- triclinic ReAgKBrCl5 (space group No. 1): TM magnetic moment per atom 0.33 Bohr magnetons per atom